DFT results

Formula, System, Theory, Remark, Result
clean (111) surface of copper, "F atom (bonded to C; one of 3 alike) of intact adsorbed CF3I, coverage 1.14 per nm²", r²SCAN on r²SCAN+rVV10 geometries, "a charge-transfer final state, so the main line may lie higher", Bader charge of F with the core hole (hole charge included) 0.03 e; adsorbate's uptake of Bader electrons in response to core ionisation (overstates the charge transfer) 0.79
fluorinated (001) surface of monoclinic HfO2 with a bridging F coverage of 7.6 nm⁻², "F atom (bonded to C; one of 2 alike) of intact adsorbed CHF3, coverage 0.95 per nm²", r²SCAN on r²SCAN+rVV10 geometries, "one of several forms of this termination; the surface is metastable, as it has a lower form", Bader charge on F in the ground state -0.66 e; Bader charge of F with the core hole (hole charge included) 0.09 e; adsorbate's uptake of Bader electrons in response to core ionisation (overstates the charge transfer) 0.07
clean TiN(100), "F atom (bonded to C, and to Ti of the surface; one of 2 alike) of intact adsorbed CF2, coverage 0.86 per nm²", r²SCAN on r²SCAN+rVV10 geometries, -, Bader charge on F in the ground state -0.68 e; Bader charge of F with the core hole (hole charge included) -0.01 e; adsorbate's uptake of Bader electrons in response to core ionisation (overstates the charge transfer) 0.56
"bare, unpassivated (101) surface of the anatase polymorph of TiO2", "F atom (bonded to C, and to Ti of the surface) of intact adsorbed octafluorocyclobutane, coverage 0.86 per nm²", r²SCAN on r²SCAN+rVV10 geometries, -, Bader charge on F in the ground state -0.67 e; Bader charge of F with the core hole (hole charge included) 0.04 e; adsorbate's uptake of Bader electrons in response to core ionisation (overstates the charge transfer) 0.06
one additional F atom incorporated in an amorphous W64B20N16 matrix, "in one cell, at the most stable site, with nearby atoms W 2.08, W 2.18, W 2.30 Å away", r2SCAN, "a most stable site has a host atom moved to another place, and a lower one may have been missed; a learned potential made the glass", F Bader charge -0.77 e; approximate volume change per added F atom 7.6 Å³; largest single-atom displacement in the host matrix (species: N) 3.24 Å
bare α-Al2O3(0001), "F atom (bonded to S; F-S 1.60 Å) of intact adsorbed SF4, coverage 0.73 per nm²", r²SCAN on r²SCAN+rVV10 geometries, "partly dissociated, with a bond stretched by over 18%; at best metastable, as a reacted form is lower; less sure, as electrons probably drifted into a level that the hole pulls down", Bader charge of F with the core hole (hole charge included) 0.06 e; adsorbate's uptake of Bader electrons in response to core ionisation (overstates the charge transfer) 0.40